Within HSE06, Cu2NaKTe2 in P-3m1 is found to have an atomic volume of 26.7 Å³ per atom. Within rev-vdW-DF2, TaSn2VTe2Se6 in Pm is found to have an atomic volume of 26.1 Å³ per atom.